compound & space group & system & method & result \\
\hline
IrPSeS$_3$ & C2/m & 193Ir Mössbauer resonance & r2SCAN+rVV10 & Ir isomer shift δ (vs. Ir metal) -0.85 mm/s \\
BaSr$_3$Ir & P2$_1$ & 193Ir Mössbauer resonance & r2SCAN+rVV10 & Ir isomer shift δ (vs. Ir metal) 2.94 mm/s \\
Co$_5$Ir & Amm2 & 193Ir Mössbauer resonance & DFT-r2SCAN & Ir isomer shift δ (vs. Ir metal) 1.06 mm/s \\
Y3Mg2Ir2PtZn & Amm2 & 193Ir Mössbauer spectrum & DFT-r2SCAN & Ir isomer shift δ (vs. Ir metal) 2.14 mm/s \\
SrIrAs & P2$_1$3 & 193Ir Mössbauer resonance & DFT-r2SCAN & Ir isomer shift δ (vs. Ir metal) 0.60 mm/s \\
IrAuZn$_2$ & P4/mmm & 193Ir Mössbauer resonance & DFT-r2SCAN & Ir isomer shift δ (vs. Ir metal) -1.38 mm/s \\
Na$_2$GeIr$_2$S$_6$ & C2/m & 193Ir Mössbauer resonance & DFT-r2SCAN & Ir isomer shift δ (vs. Ir metal) -0.75 mm/s \\
Y$_2$TaIr$_3$ & P6$_3$/mmc & 193Ir Mössbauer resonance & DFT-r2SCAN & Ir isomer shift δ (vs. Ir metal) 1.24 mm/s \\
MgRhIrGa & F$\bar{4}$3m & 193Ir Mössbauer resonance & DFT-r2SCAN & Ir isomer shift δ (vs. Ir metal) -0.75 mm/s; quadrupole splitting (QS) at the Ir site 0.00 mm/s \\
La2IrZn7 & P-4m2 & 193Ir Mössbauer spectrum & DFT-r2SCAN & Ir isomer shift δ (vs. Ir metal) 0.78 mm/s \\
Ti$_4$Ru$_3$Ir & Pmmm & 193Ir Mössbauer resonance & DFT-r2SCAN & Ir isomer shift δ (vs. Ir metal) 1.47 mm/s \\
V$_3$IrPt$_2$ & Imma & 193Ir Mössbauer resonance & DFT-r2SCAN & Ir isomer shift δ (vs. Ir metal) 1.23 mm/s \\
LiAg$_3$Ir$_2$O$_6$ & C2/m & 193Ir Mössbauer resonance & DFT-r2SCAN & Ir isomer shift δ (vs. Ir metal) -1.00 mm/s \\
SrIr$_2$Sn$_2$ & I4/mmm & 193Ir Mössbauer resonance & DFT-r2SCAN & Ir isomer shift δ (vs. Ir metal) -1.09 mm/s \\
ScIr$_2$Ga & P4/mmm & 193Ir Mössbauer resonance & DFT-r2SCAN & Ir isomer shift δ (vs. Ir metal) -0.19 mm/s \\
IrCu$_2$Al$_4$ & Cmmm & 193Ir Mössbauer resonance & DFT-r2SCAN & Ir isomer shift δ (vs. Ir metal) 0.02 mm/s \\